Tl₂TiO₃ (space group Pnma) by r²SCAN+U → κL along a at 300 K (BTE, r2SCAN+U) 0.81 W/(m·K), r2SCAN+U phonon thermal conductivity in the b direction at 300 K from the Boltzmann transport equation 1.53 W/(m·K), lattice thermal conductivity along the c axis at 300 K (BTE, r2SCAN+U) 0.83 W/(m·K), largest eigenvalue of κ_lat (r2SCAN+U, phonon BTE, T = 300 K) 1.53 W/(m·K), MFP above which phonons contribute half of κL at 300 K from the Boltzmann transport equation with r²SCAN+U 5.0 nm, orientation-averaged κph at 300 K with all elements monoisotopic (Boltzmann transport, r2SCAN with a Hubbard U correction) 1.06 W/(m·K)
VMo2C2 (space group R-3m) by DFT-PBEsol → room-temperature resistivity 24.8 uOhm cm
stannite Ag₂CdGeSe₄ by Boltzmann equation in r²SCAN → mean fractional phonon linewidth at T = 300 K from r²SCAN Boltzmann transport calculations 8.48 %
wurtzite ZnS by r²SCAN+rVV10 → a-axis lattice thermal conductivity at 300 K (r2SCAN, phonon BTE) 37.46 W/(m·K), component of the lattice thermal conductivity tensor along b at 300 K (DFT-r2SCAN, BTE) 37.46 W/(m·K), lattice thermal conductivity along the c axis at 300 K (BTE, r2SCAN) 38.30 W/(m·K), MFP below which phonons contribute 50% of κ_lat at 300 K (r²SCAN, BTE) 352.7 nm, average LTC at 300 K excluding isotope scattering, from r2SCAN Boltzmann transport calculations 41.97 W/(m·K), Γ_4ph/Γ_total of heat-carrying phonons at 300 K (r2SCAN, BTE) 23.8 % [experimental value: ZnS (cubic, F-43m): thermal conductivity 27 W/(m K) (single crystal, undoped); ZnS (wurtzite, P63mc): thermal conductivity 27 W/(m K) (in the basal plane)]
Y₃RuO₆ (space group R3̄), (0001) surface by DFT-r2SCAN → ionisation energy 4.05 eV
SiTe (space group Cmc2₁) by r²SCAN+D4 → crystallographic density Dx 4.46 g cm⁻³, energy above the lowest-energy combination of other phases 63 meV/atom
Y₂Mo₃Si₄ (space group P2₁/c) by DFT-r2SCAN → ΔHf -0.69 eV per atom
Cu₂TiAl (space group Fm3̄m) by revTPSS → ΔHf -0.31 eV per atom
NbFeSb (space group F-43m), (111) surface, no spin by DFT-r2SCAN (remark: may be polar) → surface energy 2.06 J/m^2
CaGa₂Te₄ (space group I422), (100) surface by r²SCAN+rVV10 → ionisation energy 5.66 eV
Ag2CdSiTe4 (space group I-42m) by r²SCAN with spin-orbit coupling → linear spin-splitting coefficient at the conduction band minimum (r2SCAN) 0.08 eV Å, Rashba character of the spin texture around the conduction band minimum in r²SCAN 0.00 %, proportion of conduction band edge spin polarization along one axis, r2SCAN meta-GGA 50 %, overall weight of one spin axis in the CB-edge spin texture with the r2SCAN meta-GGA 50 %, valley splitting at the valence band maximum (r2SCAN) 0.000 meV
CdSc₂Se₄ (space group Fd3̄m) by perturbation theory (r²SCAN) → high-frequency dielectric constant used as input to AMSET 7.6
Ba2MgAg3Bi4 (space group P-4m2) by r²SCAN+rVV10 → mean atomic volume 29.4 Å³ per atom
Y₃SbSe₂ (space group Immm) by DFT-r2SCAN → crystallographic density Dx 5.83 g cm⁻³, energy above the lowest-energy combination of other phases 7 meV/atom, E_coh 5.14 eV per atom, N(EF) 0.42 per eV per atom
Kurrol's salt (NaPO₃) (space group P2₁/c) by DFT-r2SCAN → Debye sound velocity 3.32 km s⁻¹, maximum speed of sound in any direction 5.64 km s⁻¹, minimum sound velocity over all directions 2.33 km s⁻¹, acoustic impedance Z (polycrystal) 13.8 MRayl, Cahill's glass limit of the phonon thermal conductivity at 300 K 1.01 W/(m·K)
NdNiGe₂ (space group Cmcm), (131) surface, no spin by DFT-r2SCAN → surface energy 1.14 J/m^2